formula	symmetry	case	theory	average nearest-neighbor distance ⟨dNN⟩ [angstrom]	height difference between the highest and lowest nuclei in the film [angstrom]	shortest nearest-neighbor distance [angstrom]
V2HfTa2C5	Imm2, #44	(010) slab, 6.6 Å film	PBE	2.123	4.569	1.987